Computed values

rhombohedral ZnSiN2 (R3m) (+2.4% biaxial strain parallel to (0001), zero out-of-plane strain) was studied in PET-OMat-S+D3(BJ) (machine-learned potential), where its lowest optical phonon frequency at Γ (imaginary shown as negative) equals 173.7 cm-1.